compound & system & method & remark & result \\
\hline
a-SiO2 (4.1 OH/nm²) & reaction O-[C3H9Si]* + HfCp2Cl2 → O-Hf(C5H5)2Cl* + [C3H9Si]Cl (HfCp2Cl2 = dichlorobis(cyclopentadienyl)hafnium) at a full inhibitor layer of (dimethylamino)trimethylsilane (bound by SiMe3(NMe2) + H* → SiC3H9* + C2H7N; 2.8 per nm²), less one molecule per cell,, 1.45 nm² supercell, gas pressure 10 Pa & transition-state theory on ωB97M-V//r²SCAN+rVV10 & not checked against measurements; a higher saddle may lie on the way; one patch of a glass that a learned potential made; the slab has a lower form; with estimated vibrations & base-10 logarithm of the per-site net rate in s⁻¹ at 150 °C, assuming no competing reactions -27.0; base-10 logarithm of the per-site net rate in s⁻¹ at 250 °C, assuming no competing reactions -22.3; base-10 logarithm of the per-site net rate in s⁻¹ at 350 °C, assuming no competing reactions -19.0 \\
bare Ru(0001) & reaction Ru(dmbd)(CO)3 → Ru(dmbd)(CO)2* + CO* (Ru(dmbd)(CO)3 = tricarbonyl(2,3-dimethylbutadiene)ruthenium) at a full inhibitor layer of butanal (bound by butanal → C4H7O* + ½ H2; 3.8 per nm²), less one molecule per cell,, 1.57 nm² cell, gas at 10 Pa & transition-state theory on r²SCAN+rVV10 & not checked against measurements; a higher saddle may lie on the way; an unconfirmed saddle; the inhibitors move aside, over an unknown barrier; the rate leaves out the wait in a deeper state, so may be far too fast; with estimated vibrations & base-10 logarithm of the per-site net rate in s⁻¹ at 150 °C, assuming no competing reactions 4.2; base-10 logarithm of the per-site net rate in s⁻¹ at 250 °C, assuming no competing reactions 4.1; base-10 logarithm of the per-site net rate in s⁻¹ at 350 °C, assuming no competing reactions 4.1 \\
amorphous Si3N4 with 4.3 NH2 and 4.3 NH per 100 Å² of surface & reaction N-H* + MoCp2H2 → N-MoH2(C5H5)* + CpH (MoCp2H2 = bis(cyclopentadienyl)dihydridomolybdenum) at a full inhibitor layer of acetylacetone (enol) (bound by Hacac + NH2* → C5H7O2* + NH3; 3.4 per nm²), less one molecule per cell,, 1.16 nm² supercell, gas pressure 10 Pa & transition-state theory on HSE06-D3(BJ)//r²SCAN+rVV10 & not checked against measurements; a spectator ligand has slipped on or left its metal; its edge-sharing tetrahedra may be unusually reactive; one patch of a glass that a learned potential made; the slab has a lower form; with estimated vibrations & base-10 logarithm of the per-site net rate in s⁻¹ at 150 °C, assuming no competing reactions -35.4; base-10 logarithm of the per-site net rate in s⁻¹ at 250 °C, assuming no competing reactions -28.9; base-10 logarithm of the per-site net rate in s⁻¹ at 350 °C, assuming no competing reactions -24.5 \\
pristine TiN(100) & reaction Mo(PhEt)2 → Mo(PhEt)* + PhEt* (Mo(PhEt)2 = bis(ethylbenzene)molybdenum) at a full inhibitor layer of trimethoxy(propyl)silane (bound by Si(nPr)(OMe)3 → SiC5H13O2* + CH3O*; 1.7 per nm²), 1.78 nm² supercell, gas pressure 10 Pa & transition-state theory on rev-vdW-DF2//r²SCAN+rVV10 & not checked against measurements; from a constrained structure, not a true saddle; the final products' energy is unknown; with estimated vibrations & base-10 logarithm of the per-site net rate in s⁻¹ at 150 °C, assuming no competing reactions -53.2; base-10 logarithm of the per-site net rate in s⁻¹ at 250 °C, assuming no competing reactions -43.4; base-10 logarithm of the per-site net rate in s⁻¹ at 350 °C, assuming no competing reactions -36.7 \\
a-HfO2 (6.7 OH/nm²) & reaction [C5H7O2]* + HfCp(NMe2)3 → NMe2* + [C5H7O2]Hf(C5H5)(NMe2)2* (HfCp(NMe2)3 = (cyclopentadienyl)tris(dimethylamido)hafnium) at a full inhibitor layer of acetylacetone (enol) (bound by Hacac + OH* → C5H7O2* + H2O; 3.3 per nm²), 1.19 nm² supercell, gas pressure 10 Pa & transition-state theory on ωB97M-V//r²SCAN+rVV10 & not checked against measurements; a higher saddle may lie on the way; from a constrained structure, not a true saddle; one patch of a glass that a learned potential made; the product can fall back, so it assumes a further step that takes 1 s; with estimated vibrations & base-10 logarithm of the per-site net rate in s⁻¹ at 150 °C, assuming no competing reactions -23.6; base-10 logarithm of the per-site net rate in s⁻¹ at 250 °C, assuming no competing reactions -23.0; base-10 logarithm of the per-site net rate in s⁻¹ at 350 °C, assuming no competing reactions -22.5 \\
bare W(110) & reaction [C4H4N]* + Mo(CO)6 → [C4H4N]Mo(CO)5* + CO at a full inhibitor layer of pyrrole (bound by pyrrole → C4H4N* + ½ H2; 4.7 per nm²), less one molecule per cell,, 1.48 nm² cell, gas at 10 Pa & transition-state theory on optB88-vdW//r²SCAN+rVV10 & not checked against measurements; from a constrained structure, not a true saddle; the final products' energy is unknown; with estimated vibrations & base-10 logarithm of the per-site net rate in s⁻¹ at 150 °C, assuming no competing reactions -32.8; base-10 logarithm of the per-site net rate in s⁻¹ at 250 °C, assuming no competing reactions -27.0; base-10 logarithm of the per-site net rate in s⁻¹ at 350 °C, assuming no competing reactions -23.1 \\
amorphous Al2O3 with 7.2 OH per nm² & reaction BuNH2 → C4H10N* + H* (by N-H scission; BuNH2 = butylamine), 1.11 nm² cell, gas at 10 Pa & transition-state theory on ωB97M-V//r²SCAN+rVV10 & r2SCAN+rVV10 missed its lab check on sticking probabilities; one patch of a glass that a learned potential made; the product can fall back, so it assumes a further step that takes 1 s; the slab has a lower form; with estimated vibrations & base-10 logarithm of the per-site net rate in s⁻¹ at 150 °C, assuming no competing reactions -14.6; base-10 logarithm of the per-site net rate in s⁻¹ at 250 °C, assuming no competing reactions -11.9; base-10 logarithm of the per-site net rate in s⁻¹ at 350 °C, assuming no competing reactions -11.0; base-10 logarithm of the per-site net rate in s⁻¹ at 450 °C, assuming no competing reactions -11.5 \\
bare Cu(111) & reaction Hf(NEtMe)4 → Hf(NEtMe)3* + NEtMe* (Hf(NEtMe)4 = tetrakis(ethylmethylamido)hafnium) at a full inhibitor layer of butanethiol (bound by BuSH → C4H9S* + ½ H2; 6.1 per nm²), 1.48 nm² cell, gas at 10 Pa & transition-state theory on r²SCAN+rVV10 & not checked against measurements; a higher saddle may lie on the way; a product has no bond to the surface, and might desorb; a surface atom is drawn up, over an unknown barrier; from a constrained structure, not a true saddle; includes a rearrangement of the surface; the product can fall back, so it assumes a further step that takes 1 s; the top may be a constrained point on the way into the layer; with estimated vibrations & base-10 logarithm of the per-site net rate in s⁻¹ at 150 °C, assuming no competing reactions -39.9; base-10 logarithm of the per-site net rate in s⁻¹ at 250 °C, assuming no competing reactions -35.5; base-10 logarithm of the per-site net rate in s⁻¹ at 350 °C, assuming no competing reactions -32.4 \\